DFT results

InGaZnO$_4$ (amorphous, low density, 4.75 g/cm³), O atom (neighbours Zn at 1.98 Å (which has 4 O), Zn at 1.99 Å (4 O), Zn at 2.02 Å (4 O), In at 2.07 Å (5 O)), sample 5, generated by quenching, no defect introduced
functional: LAK ΔSCF on r2SCAN geometries
remark: not checked against measurements; a learned potential made the glass
core-level O 1s binding-energy shift (relative to its element's mean in the defect-free film): 0.17 eV

TiN(111)/o-Hf$_{0.5}$Zr$_{0.5}$O$_2$/TiN(111) capacitor, O atom (bonded to 2 Hf at 2.13 to 2.62 Å and 3 Ti at 2.17 to 2.19 Å; 1.3 Å outside the electrode's outer plane that the polarization points away from) in a stack
functional: LAK ΔSCF on r2SCAN geometries
remark: atoms' shifts narrowly missed their lab check; one small model of the interface; the stack's own moments are left out; the shift's zero is unsure by a few tenths of an eV
core-level O 1s binding-energy shift (relative to the mean line 3 to 5.5 Å from the metal in the orthorhombic Hf0.5Zr0.5O2): -0.11 eV

amorphous In-Ga-Zn-O (In:Ga:Zn = 2:1:1), O atom (neighbours Ga at 1.85 Å (which has 4 O), Zn at 1.99 Å (4 O), In at 2.07 Å (4 O); 2.1 Å from the defect) at an O vacancy (charge +2; the missing O was bonded to 2 In and 1 Zn; nearest metals In at 2.5 Å, In at 2.5 Å, Zn at 2.6 Å, Ga at 2.7 Å and Ga at 3.4 Å)
functional: HSE06 ΔSCF on r2SCAN geometries
remark: not checked against measurements; a learned potential made the glass; without the cell's charged background, about 0.2 eV higher per unit of positive charge
core-level O 1s binding-energy shift (relative to its element's mean in the defect-free film): 0.70 eV

clean (110)-oriented NiAl surface, O atom (bonded to C; O-C 1.14 Å; one of 2 alike) of intact adsorbed Ni(CO)4, θ = 1.08 nm⁻²
functional: PBEsol ΔSCF on r2SCAN+rVV10 geometries
remark: not checked against measurements; partly dissociated, with a bond stretched by over 18%; at best metastable, as a reacted form is lower
core-level O 1s binding-energy shift (relative to O bonded to C in gaseous Ni(CO)4, after adding the adsorbate-free surface's work function): -2.40 eV

hydroxylated monoclinic HfO2(-111), with 2.3 terminal OH, 2.3 bridging OH and 2.3 H2O per nm², O atom (in CHO2; bonded to C, and to Hf of the surface) of reacted HCOOH (split into CHO2 (on Hf) and H (on O)), coverage 0.76 per nm²
functional: HSE06 ΔSCF on r2SCAN+rVV10 geometries
remark: not checked against measurements; other products may be lower
core-level O 1s binding-energy shift (relative to O bonded to C in gaseous HCOOH): -1.98 eV

alpha-quartz silica, O$_\text{i}$-O$_\text{i}$ complex, charge -2, atom: O with 2 Si at 1.58 to 1.75 Å, 2.4 Å from the defect
functional: HSE06 ΔSCF on r2SCAN geometries
remark: such values missed their lab check
core-level O 1s binding-energy shift (relative to the perfect crystal): -3.18 eV

HfSiO4 (space group I41/amd), interstitial H, charge -1, atom: O with 1 Si at 1.72 Å and 2 Hf at 2.12 to 2.25 Å, 3.3 Å from the defect
functional: PBEsol ΔSCF on r2SCAN geometries
remark: such values missed their lab check
core-level O 1s binding-energy shift (relative to the perfect crystal): -0.90 eV

amorphous InGaO_x (In/Ga = 3/1), O atom (of a hydroxyl; neighbours In at 2.17 Å (which has 5 O), In at 2.32 Å (6 O), In at 2.37 Å (6 O); H at 0.978 Å; 0.98 Å from the defect) at interstitial H (charge -1; as a hydroxyl; nearest metals In at 2.6 Å, In at 2.7 Å, In at 2.8 Å, In at 2.9 Å and In at 3.1 Å)
functional: HSE06 ΔSCF on r2SCAN geometries
remark: a learned potential made the glass; it may ionize in a larger cell; metals trap two of the electrons, and in HSE06 such forms are almost never as stable as charge +1; without the cell's charged background, about 0.2 eV higher per unit of positive charge
core-level O 1s binding-energy shift (relative to its element's mean in the defect-free film): 1.70 eV

a-SiO$_2$/a-InGaZnO$_4$ stack, O atom (bonded to 1 Si at 1.58 Å and 1 In at 1.98 Å with an angle of 141°; 2.1 Å into the amorphous SiO2 from the interface) in a stack
functional: r2SCAN ΔSCF on HSE06 geometries
remark: atoms' shifts narrowly missed their lab check; one small model of the interface; includes this model's interface dipole
core-level O 1s binding-energy shift (relative to the mean line inside the amorphous InGaZnO4): -0.23 eV

amorphous In-Ga-Zn oxide (In:Ga:Zn = 4:2:3), O atom (of those within 4 Å) whose 1s level changes most at an O vacancy holding one H (charge +1)
functional: LAK ΔSCF on r2SCAN geometries
remark: not checked against measurements; a learned potential made the glass; without the cell's charged background, about 0.2 eV higher per unit of positive charge; some sites include a lasting rearrangement of the glass
core-level O 1s binding-energy shift (relative to its element's mean in the defect-free film, mean over 18 sites): 0.19 eV
core-level O 1s binding-energy shift (relative to its element's mean in the defect-free film, lowest of 18 sites): -0.35 eV
core-level O 1s binding-energy shift (relative to its element's mean in the defect-free film, highest of 18 sites): 0.75 eV

a-HfO$_2$/a-In$_3$GaZn$_2$O$_8$ stack, O atom (bonded to 1 Zn at 1.94 Å, 1 Hf at 2.09 Å and 1 In at 2.22 Å; 1.5 Å into the amorphous In3GaZn2O8 from the interface) in a stack
functional: HSE06 ΔSCF
remark: atoms' shifts narrowly missed their lab check; one small model of the interface
core-level O 1s binding-energy shift (relative to the mean line inside the amorphous In3GaZn2O8): -0.57 eV

amorphous Ga2O3, O atom (neighbours Ga at 1.87 Å (which has 5 O), Ga at 1.89 Å (5 O), Ga at 1.89 Å (4 O); 2.71 Å from the defect) at an O vacancy (charge +2; the missing O was bonded to 3 Ga; nearest metals Ga at 1.9 Å, Ga at 2.1 Å, Ga at 2.3 Å, Ga at 3.0 Å and Ga at 3.1 Å)
functional: HSE06 ΔSCF on r2SCAN geometries
remark: not checked against measurements; a learned potential made the glass; includes a lasting rearrangement of the glass; without the cell's charged background, about 0.2 eV higher per unit of positive charge
core-level O 1s binding-energy shift (relative to its element's mean in the defect-free film): 0.26 eV

amorphous In-Ga-Zn-O (In:Ga:Zn = 1:1:2), O atom (neighbours Ga at 1.86 Å (which has 4 O), Zn at 1.93 Å (4 O), Zn at 1.98 Å (4 O), Zn at 2.27 Å (4 O); 2.73 Å from the defect) at an O vacancy (charge 0; the missing O was bonded to 1 Ga and 2 Zn; nearest metals Ga at 1.5 Å, Zn at 1.6 Å, Zn at 1.7 Å, Zn at 3.2 Å and Ga at 3.3 Å)
functional: LAK ΔSCF on r2SCAN geometries
remark: not checked against measurements; a learned potential made the glass
core-level O 1s binding-energy shift (relative to its element's mean in the defect-free film): 0.13 eV

Ir(111), with a quarter layer of O in fcc hollows (2×2), O atom (bonded to C; O-C 1.20 Å) of intact adsorbed CoCp(CO)2, coverage 0.98 per nm²
functional: PBEsol ΔSCF on r2SCAN+rVV10 geometries
remark: not checked against measurements; partly dissociated, with a bond stretched by over 18%; at best metastable, as a reacted form is lower; a bond of the surface opens
core-level O 1s binding-energy shift (relative to O bonded to C in gaseous CoCp(CO)2, after adding the adsorbate-free surface's work function): -3.29 eV

magnesium oxide (space group Fm-3m, #225), v$_\text{O}$ center, charge 0, atom: O with 6 Mg at 2.10 to 2.11 Å, 3.0 Å from the defect
functional: HSE06 ΔSCF on r2SCAN geometries
remark: such values missed their lab check
core-level O 1s binding-energy shift (relative to the perfect crystal): -0.11 eV

amorphous InZnO_x (In/Zn = 1/3), O atom (neighbours Zn at 1.86 Å (which has 4 O), Zn at 1.91 Å (4 O), Zn at 1.98 Å (4 O); 3.08 Å from the defect) at an O vacancy holding one H (charge +1; as H on metal; the missing O was bonded to 1 In and 3 Zn; nearest metals Zn at 1.9 Å, In at 2.1 Å, Zn at 2.3 Å, Zn at 2.8 Å and Zn at 3.2 Å)
functional: HSE06 ΔSCF on r2SCAN geometries
remark: not checked against measurements; a learned potential made the glass; without the cell's charged background, about 0.2 eV higher per unit of positive charge
core-level O 1s binding-energy shift (relative to its element's mean in the defect-free film): -0.50 eV